Simulation summary

When SrPtO3 (Cmcm) is calculated with r²SCAN, the atomic volume is 12 Å³ per atom.
We ran r²SCAN on monoclinic NaBa₂InBi₄ (#8) and found that its atomic volume is 36 Å³ per atom.
We ran PBE on tetragonal RbLuBr₄ (#88) and found that its E_form is -1.8 eV/atom.
When rhombohedral NaBa₃BiO₆ (#167) is calculated with r²SCANh, the E_form is -2.3 eV/atom.
When Zn2Mn3CrO8 (C2/m) is calculated with r²SCAN+rVV10, the atomic volume is 10 Å³ per atom.
We ran r²SCAN on cubic V₆OsSi (#200) and found that its ρ is 8.28 g/cm3, its energy relative to competing phases is 28 meV per atom, its E_coh is 5.54 eV/atom and its N(EF) is 0.72 per eV per atom.
We ran r²SCAN+U on maricite-type AgMnVO₄ and found that its atomic volume is 13 Å³ per atom.
When ThFeSi (I41md) is calculated with r²SCAN, the energy relative to competing phases is 65 meV per atom and the N(EF) is 0.58 per eV per atom.
We ran HSE06 on trigonal Ba₃P₁₄ (#147) and found that its calculated Eg is 2.0 eV.
When tetragonal Cu₂MgI₄ (#121) is calculated with r²SCAN+rVV10, the magnetic moment is 0.0 μB per atom.
When orthorhombic CoMn₂O₅(OH) (#31) is calculated with r²SCAN+rVV10, the magnetic moment is 0.0 μB per atom.
We ran r²SCAN on hexagonal Na₂Fe₃Ni₉As₇ (#174) and found that its ρ is 7.32 g/cm3, its energy relative to competing phases is 61 meV per atom, its E_coh is 3.98 eV/atom and its N(EF) is 0.54 per eV per atom.